Formula	Case	Theory	Valence band maximum below the vacuum level [eV]
CrGeTe3	sheet, +1.2% biaxial strain in its plane	DFT-LDA	5.3